O<sub>i</sub>–O<sub>i</sub> in β-silicon nitride (charge 0, C1 symmetry) was studied in r2SCAN (remark: further local modes may be missing), where its bond length O-Si (the 2nd shortest at the defect) equals 1.603 Å, its bond length O-Si (the shortest at the defect) equals 1.579 Å, its bond length N-N (at the defect) equals 1.244 Å and its net spin moment equals 0 μB. Within r²SCAN+rVV10, a surface O atom (bonded to Si, and to Hf of the adsorbate; 0.1 Å above the adsorbate-free surface's top heavy atom) beside reacted Hf(NMe2)4 (turned into C8H25HfN4 (with H from the slab, on O)) on 4H-SiC(0001), with one OH on each top Si atom (coverage 1.02 per nm²) (remark: an idealized termination; other products may be lower) is found to have a bond length O-Si of 1.63 Å and a bond length O-Hf (to the adsorbate) of 2.15 Å. Sn<sub>Si</sub>–O<sub>i</sub> in low quartz (silica) (charge -2, C1 symmetry) was studied in HSE06 at r²SCAN's lattice, where its bond length O-Si (the shortest at the defect) equals 1.785 Å. An O<sub>i</sub> center in zinc-blende SiGe (an ordered alloy, charge 0, Cs symmetry) was studied in PBEsol at r²SCAN's lattice, where its bond length O-Si (at the defect, 64-site cell, one k-point) equals 1.624 Å. Within HSE06 at r²SCAN's lattice, Al<sub>Si</sub>–O<sub>i</sub> in silicon-I (charge -1, C1 but nearly Cs symmetry) is found to have a bond length O-Si (at the defect, 64-site cell, one k-point) of 1.593 Å and a bond length Al-O (at the defect, 64-site cell, one k-point) of 1.700 Å.